Q: What does RPBE give for Cu_6 cluster adsorbed on Rh(111) (most favorable adsorption geometry found, cluster unreacted with the surface) (remark: the same calculation in r2SCAN+rVV10 missed its lab check)?
A: The binding energy per atom against isolated adatoms (positive if bound) is 0.32 eV, the energy to detach one atom as an isolated adatom is 0.47 eV, the energy per atom relative to the bulk metal is 0.14 eV, the binding energy per atom against free atoms (positive if bound) is 2.90 eV, the energy to split into adsorbed clusters of 4 and 2 atoms is 0.71 eV and the energy to split into adsorbed clusters of 3 and 3 atoms is 0.65 eV.

Task: estimate the DFT-PBEsol result for a 2-atom tantalum nucleus on the clean InP(110) surface (minimum-energy geometry found, adsorbate–surface reaction allowed) (remark: the same calculation in r2SCAN+rVV10 missed its lab check; an atom lies within the surface; it reacts with the surface, and a lower structure may well be missing).
Answer: binding energy per atom against isolated adatoms (positive if bound) 1.05 eV, energy per atom relative to the bulk metal 1.45 eV and binding energy per atom against free atoms (positive if bound) 7.48 eV